HSE predicts that monoclinic MnNiS4 in C2/m has a calculated energy band gap of 0.00 eV. r²SCAN predicts that monoclinic IrMg2Zn2 in C2/c has an unscreened Drude plasma frequency ħω_p of 4.21 eV, a minimum Drude plasma frequency over polarization directions of 3.17 eV, a ħω of the lowest plasmon of 14.68 eV, a localized surface plasmon resonance quality factor −ε1/ε2 at 633 nm of 0.17, a solar absorptance of an opaque sample of 41 % and a visible light transmittance of a 10 nm film of 28 %. r²SCAN predicts that monoclinic S8Sc4Y3 in C2/m has a calculated energy band gap of 0.00 eV. r²SCAN+rVV10 gives orthorhombic Br5Na2Pt in Cmcm a lightness (L*) of 62, an a* (CIELAB colour) of 2, a CIE b* of 22 and a colour coordinate C* (CIELAB) of 22.